DFT results

With RPA, on RPBE's structures, we obtain for NiIrGe$_{2}$(100) surface [P2$_{1}$/c, No. 14] an adsorption energy ΔE$_{ads}$ of H at the random-phase approximation (RPA) level of -0.28 eV.
Calculations on Sm$_{2}$IrAg(001) surface [P2$_{1}$/m, No. 11] (sites: 1) with RPA, on RPBE's structures (remark: relaxed again to a volume 10% larger than its try's) yield an adsorption energy ΔE$_{ads}$ of H at the random-phase approximation (RPA) level of -0.17 eV.